Calculated properties

C2 Cr1 Ti1 (Fd-3m)
functional: r2SCAN
remark: doubtful: it includes the strain energy of another functional's geometry
formation energy from the elements: -0.5 eV per atom